Simulation summary

According to r²SCAN, the NiVO4(110) surface (#15) (13.6 Å film) (remark: doubtful: the run may have ended in a false, metastable or unconverged electronic or spin state) has a work function of 7.87 eV.
At the HSE06 level, the (001) surface of WIr2Al8 (Immm) (11.0 Å film) shows a work function of 4.87 eV.
According to PBEsol, a (11-20)-cut slab of Pt2NiAg (about 8 Å thick, with Cu for the outermost Ag) has a work function of 5.00 eV.
At the PBEsol level, the TaMoSi(100) surface (#62) (3.4 Å film) shows a work function of 3.95 eV.
At the r²SCAN+rVV10+SOC level, the Sc2PdAg(110) surface (#225) (4.7 Å film) shows a work function of 3.56 eV.
According to vdW-DF3-opt2, the Ba2SrAg(11-20) surface (#160) (9.0 Å film) has a work function of 2.70 eV.
According to LDA, a (10-10) film of RuZn2Si (about 10 Å thick (on the ordered crystal's own axes)) has a work function of 4.20 eV.
According to PBEsol, the NbWMo4(010) surface (#35) (4.5 Å film) has a work function of 4.57 eV.